When HfTa$_{2}$Al$_{4}$ in I4/mmm, no. 139 is calculated with r2SCAN, the Al–Al nearest-neighbor distance is 2.61 Å, the Ta–Ta nearest-neighbor distance is 2.70 Å and the minimum hafnium–aluminum bond distance d$_{min}$ is 2.89 Å.

When MgRh$_{5}$Zn$_{4}$ in P4/mmm, no. 123 is calculated with r2SCAN, the minimum rhodium–zinc bond distance d$_{min}$ is 2.58 Å and the minimum magnesium–rhodium bond distance d$_{min}$ is 2.67 Å.